First-principles data

r2SCAN predicts that the copper-containing Σ = 3 (112)[1-10] symmetrical tilt boundary in face-centred cubic Rh (substitutional at Rh site, 5.65 solute atoms/nm²) has a smallest distance between an copper atom and any rhodium atom of 2.52 Å, a nearest-neighbour Cu–Cu spacing (minimum) of 2.69 Å, a Bader charge of the Cu solute of 0.18 e and an extra boundary-normal displacement of the grains compared with the clean boundary (positive = expansion) of -0.13 Å.